Calculated properties

Ba$_3$Pd$_4$Ag$_2$ [C2/m, No. 12] / r2SCAN (remark: metallic, and in good metals electrons carry most of the heat) / bulk over shear modulus: 3.05 / longitudinal sound speed: 3.20 km/s / transverse sound speed: 1.53 km/s / mean sound speed: 1.72 km/s / Debye temperature: 173 K / minimum lattice thermal conductivity: 0.40 W/(m K)
Ca3Cu3Zn [C2/m] / r2SCAN (remark: metallic, and in good metals electrons carry most of the heat) / bulk over shear modulus: 2.38 / longitudinal sound speed: 4.21 km/s / transverse sound speed: 2.19 km/s / mean sound speed: 2.45 km/s / Debye temperature: 260 K / minimum lattice thermal conductivity: 0.61 W/(m K)
Zn2Ni3O8 [C2/m] / r²SCAN+U / bulk over shear modulus: 3.03 / longitudinal sound speed: 6.57 km/s / transverse sound speed: 3.15 km/s / mean sound speed: 3.54 km/s / Debye temperature: 494 K / minimum lattice thermal conductivity: 1.6 W/(m K)
TmPd2Si2 [I4/mmm] / r2SCAN (remark: metallic, and in good metals electrons carry most of the heat) / bulk over shear modulus: 2.62 / longitudinal sound speed: 5.02 km/s / transverse sound speed: 2.52 km/s / mean sound speed: 2.83 km/s / Debye temperature: 330 K / minimum lattice thermal conductivity: 0.86 W/(m K)
Pb8Ti8O23 [Pm] / r²SCAN+U / bulk over shear modulus: 1.71 / longitudinal sound speed: 3.83 km/s / transverse sound speed: 2.19 km/s / mean sound speed: 2.44 km/s / Debye temperature: 306 K / minimum lattice thermal conductivity: 0.81 W/(m K)
Ni$_3$PdAl$_4$ [P4/mmm, No. 123] / r2SCAN (remark: metallic, and in good metals electrons carry most of the heat) / bulk over shear modulus: 2.34 / longitudinal sound speed: 6.47 km/s / transverse sound speed: 3.37 km/s / mean sound speed: 3.77 km/s / Debye temperature: 485 K / minimum lattice thermal conductivity: 1.4 W/(m K)
Ca3ScRhO6 [R-3c] / r2SCAN / bulk over shear modulus: 1.99 / longitudinal sound speed: 7.01 km/s / transverse sound speed: 3.84 km/s / mean sound speed: 4.29 km/s / Debye temperature: 556 K / minimum lattice thermal conductivity: 1.6 W/(m K)
Sr$_8$Ca$_2$La [C2/m, No. 12] / r2SCAN (remark: metallic, and in good metals electrons carry most of the heat) / bulk over shear modulus: 1.99 / longitudinal sound speed: 2.92 km/s / transverse sound speed: 1.60 km/s / mean sound speed: 1.79 km/s / Debye temperature: 142 K / minimum lattice thermal conductivity: 0.24 W/(m K)
CuAlSe2 [P42/m] / r²SCAN+rVV10 / bulk over shear modulus: 2.14 / longitudinal sound speed: 2.64 km/s / transverse sound speed: 1.41 km/s / mean sound speed: 1.58 km/s / Debye temperature: 161 K / minimum lattice thermal conductivity: 0.36 W/(m K)
Sr$_2$CaCu$_3$O$_6$ [P4/mmm, No. 123] / r2SCAN (remark: metallic, and in good metals electrons carry most of the heat) / bulk over shear modulus: 2.15 / longitudinal sound speed: 5.65 km/s / transverse sound speed: 3.03 km/s / mean sound speed: 3.38 km/s / Debye temperature: 422 K / minimum lattice thermal conductivity: 1.1 W/(m K)
Sc$_4$Co$_3$ [R-3m, No. 166] / r2SCAN (remark: metallic, and in good metals electrons carry most of the heat) / bulk over shear modulus: 1.67 / longitudinal sound speed: 5.35 km/s / transverse sound speed: 3.08 km/s / mean sound speed: 3.42 km/s / Debye temperature: 395 K / minimum lattice thermal conductivity: 0.96 W/(m K)
ScRhIrSn [I-4m2, No. 119] / r2SCAN (remark: metallic, and in good metals electrons carry most of the heat) / bulk over shear modulus: 2.04 / longitudinal sound speed: 5.17 km/s / transverse sound speed: 2.81 km/s / mean sound speed: 3.14 km/s / Debye temperature: 367 K / minimum lattice thermal conductivity: 0.93 W/(m K)
Ru$_2$NbSn [I4/mmm, No. 139] / r2SCAN (remark: metallic, and in good metals electrons carry most of the heat) / bulk over shear modulus: 2.48 / longitudinal sound speed: 5.78 km/s / transverse sound speed: 2.96 km/s / mean sound speed: 3.32 km/s / Debye temperature: 391 K / minimum lattice thermal conductivity: 1.0 W/(m K)
LaNi$_4$Cu [P-6m2, No. 187] / r2SCAN (remark: metallic, and in good metals electrons carry most of the heat) / bulk over shear modulus: 2.37 / longitudinal sound speed: 5.08 km/s / transverse sound speed: 2.64 km/s / mean sound speed: 2.96 km/s / Debye temperature: 363 K / minimum lattice thermal conductivity: 0.98 W/(m K); vs expt.: LaNi4Cu (Haucke compound, P6/mmm): Debye temperature 337.4 K (polycrystal, calorimetric, low-temperature calorimetry)
Ca$_7$Ag$_3$N$_2$ [Cmmm, No. 65] / r2SCAN (remark: metallic, and in good metals electrons carry most of the heat) / bulk over shear modulus: 2.09 / longitudinal sound speed: 4.51 km/s / transverse sound speed: 2.44 km/s / mean sound speed: 2.72 km/s / Debye temperature: 283 K / minimum lattice thermal conductivity: 0.64 W/(m K)
Fe$_4$CoSiB$_2$ [I4/mcm, No. 140] / r2SCAN (remark: metallic, and in good metals electrons carry most of the heat) / bulk over shear modulus: 1.89 / longitudinal sound speed: 7.06 km/s / transverse sound speed: 3.93 km/s / mean sound speed: 4.38 km/s / Debye temperature: 611 K / minimum lattice thermal conductivity: 1.8 W/(m K)
TiWCr$_4$ [F-43m, No. 216] / r2SCAN (remark: metallic, and in good metals electrons carry most of the heat) / bulk over shear modulus: 3.11 / longitudinal sound speed: 6.26 km/s / transverse sound speed: 2.97 km/s / mean sound speed: 3.34 km/s / Debye temperature: 423 K / minimum lattice thermal conductivity: 1.2 W/(m K)
LaY2Ag3 [P4/mmm] / r2SCAN (remark: metallic, and in good metals electrons carry most of the heat) / bulk over shear modulus: 2.76 / longitudinal sound speed: 3.71 km/s / transverse sound speed: 1.84 km/s / mean sound speed: 2.06 km/s / Debye temperature: 210 K / minimum lattice thermal conductivity: 0.48 W/(m K)
La$_8$Ir$_5$Ag [I-4, No. 82] / r2SCAN (remark: metallic, and in good metals electrons carry most of the heat) / bulk over shear modulus: 3.99 / longitudinal sound speed: 2.99 km/s / transverse sound speed: 1.30 km/s / mean sound speed: 1.46 km/s / Debye temperature: 146 K / minimum lattice thermal conductivity: 0.35 W/(m K)
BaGa2Te2Se2 [Cccm] / r²SCAN+rVV10 / bulk over shear modulus: 1.71 / longitudinal sound speed: 3.17 km/s / transverse sound speed: 1.82 km/s / mean sound speed: 2.02 km/s / Debye temperature: 189 K / minimum lattice thermal conductivity: 0.37 W/(m K)
Ni$_2$Zn$_2$Al [Imma, No. 74] / r2SCAN (remark: metallic, and in good metals electrons carry most of the heat) / bulk over shear modulus: 1.67 / longitudinal sound speed: 5.33 km/s / transverse sound speed: 3.07 km/s / mean sound speed: 3.41 km/s / Debye temperature: 429 K / minimum lattice thermal conductivity: 1.1 W/(m K)
Sr3Zn2In2 [C2/m] / r2SCAN (remark: metallic, and in good metals electrons carry most of the heat) / bulk over shear modulus: 2.70 / longitudinal sound speed: 3.15 km/s / transverse sound speed: 1.57 km/s / mean sound speed: 1.76 km/s / Debye temperature: 167 K / minimum lattice thermal conductivity: 0.35 W/(m K)
CuMnAsS4 [Imma] / r2SCAN (remark: metallic, and in good metals electrons carry most of the heat) / bulk over shear modulus: 2.22 / longitudinal sound speed: 5.53 km/s / transverse sound speed: 2.94 km/s / mean sound speed: 3.28 km/s / Debye temperature: 372 K / minimum lattice thermal conductivity: 0.92 W/(m K)
LuYSi$_2$O$_7$ [C2, No. 5] / r2SCAN / bulk over shear modulus: 2.31 / longitudinal sound speed: 6.87 km/s / transverse sound speed: 3.60 km/s / mean sound speed: 4.03 km/s / Debye temperature: 513 K / minimum lattice thermal conductivity: 1.4 W/(m K)
Sr$_2$Au$_3$Al$_6$ [P-62m, No. 189] / r2SCAN (remark: metallic, and in good metals electrons carry most of the heat) / bulk over shear modulus: 2.09 / longitudinal sound speed: 4.32 km/s / transverse sound speed: 2.34 km/s / mean sound speed: 2.61 km/s / Debye temperature: 280 K / minimum lattice thermal conductivity: 0.65 W/(m K)
Y$_2$Ga$_3$ [Cmcm, No. 63] / r2SCAN (remark: metallic, and in good metals electrons carry most of the heat) / bulk over shear modulus: 1.37 / longitudinal sound speed: 5.12 km/s / transverse sound speed: 3.12 km/s / mean sound speed: 3.44 km/s / Debye temperature: 365 K / minimum lattice thermal conductivity: 0.80 W/(m K)
Ca$_4$MgAu [F-43m, No. 216] / r2SCAN (remark: metallic, and in good metals electrons carry most of the heat) / bulk over shear modulus: 2.62 / longitudinal sound speed: 3.70 km/s / transverse sound speed: 1.86 km/s / mean sound speed: 2.08 km/s / Debye temperature: 194 K / minimum lattice thermal conductivity: 0.40 W/(m K)
CaZnGa$_3$ [I4mm, No. 107] / r2SCAN (remark: metallic, and in good metals electrons carry most of the heat) / bulk over shear modulus: 1.54 / longitudinal sound speed: 4.67 km/s / transverse sound speed: 2.75 km/s / mean sound speed: 3.05 km/s / Debye temperature: 340 K / minimum lattice thermal conductivity: 0.79 W/(m K)
Y$_2$Au$_3$Al$_4$Si$_2$ [Cmmm, No. 65] / r2SCAN (remark: metallic, and in good metals electrons carry most of the heat) / bulk over shear modulus: 2.23 / longitudinal sound speed: 4.94 km/s / transverse sound speed: 2.62 km/s / mean sound speed: 2.93 km/s / Debye temperature: 326 K / minimum lattice thermal conductivity: 0.79 W/(m K)
C8H10Li4O13 [C2221] / r²SCAN+rVV10 / bulk over shear modulus: 2.24 / longitudinal sound speed: 5.48 km/s / transverse sound speed: 2.90 km/s / mean sound speed: 3.24 km/s / Debye temperature: 465 K / minimum lattice thermal conductivity: 1.5 W/(m K)
Sr$_2$CaPt$_7$B$_2$ [R-3m, No. 166] / r2SCAN (remark: metallic, and in good metals electrons carry most of the heat) / bulk over shear modulus: 2.20 / longitudinal sound speed: 4.22 km/s / transverse sound speed: 2.24 km/s / mean sound speed: 2.51 km/s / Debye temperature: 290 K / minimum lattice thermal conductivity: 0.73 W/(m K)
AgF5Si [C2/c, no. 15] / r2SCAN / bulk over shear modulus: 3.93 / longitudinal sound speed: 3.79 km/s / transverse sound speed: 1.65 km/s / mean sound speed: 1.87 km/s / Debye temperature: 231 K / minimum lattice thermal conductivity: 0.68 W/(m K)